Computed values

Zn4SnSiO8 (F-43m, cubic) by optB86b-vdW => electron effective mass 0.24 electron masses
Mg2ZrPt4Ge (P4/mmm, tetragonal) by DFT-HSE06 (remark: doubtful: the cell is unstable against strain in DFT) => elastic constant C11 194.3 GPa, elastic constant C12 84.89 GPa, elastic constant C13 161.4 GPa, elastic constant C33 171.1 GPa, elastic constant C44 70.87 GPa
Au2SnInSb (P3m1, trigonal) by DFT-r2SCAN => density of states within about 0.2 eV of the Fermi level 0.434 states/eV per atom, Drude plasma energy (mean over directions) 7.549 eV, Drude plasma energy (in the basal plane) 7.515 eV, Drude plasma energy (along c) 7.616 eV, resistivity times mean free path, ρλ (mean over directions) 10.00 10⁻¹⁶ Ω m², resistivity times mean free path, ρλ (in the basal plane) 10.24 10⁻¹⁶ Ω m²
Cu3Ni (R-3m) by DFT-HSE06 => volume 12 Å³ per atom
TaRh (P4/nmm) by MS-PBEl => volume 16 Å³ per atom
TaMoAs2 (Imm2, orthorhombic), +1% biaxial strain in the (100) plane by PBEsol+DMFT => largest lasting moment of a d shell in the paramagnet 0.087 μB, largest instantaneous moment of a d shell 1.757 μB, mass enhancement of the quasiparticles 1.060
Mg2Zn3S4Te (R3m), -1.5% biaxial strain in the (0001) plane by DFT-PBEsol => volume 22 Å³ per atom
Sr4Sc4In3Ga (I4mm, tetragonal) by DFT-HSE06 => volume 32 Å³ per atom
AgSb3S6 (C2/m, monoclinic) by DFT-PBEsol => formation energy -0.2 eV per atom
Ge3S4Se2 (P3m1, trigonal) by HSE06+D3(BJ) => computed smallest direct gap 1.342 eV
ordered KSe0.5S0.5 (P63mc, hexagonal), +4.5% biaxial strain in the (0001) plane by r2SCAN+D3(BJ)-ATM => lowest optical phonon at the zone centre (negative if imaginary) 41.59 cm⁻¹, mean electronic relative permittivity 3.417, long-wavelength refractive index (mean over directions) 1.849
ordered Cs0.75K0.25H (Cmmm, orthorhombic) by OFR2 => volume 29 Å³ per atom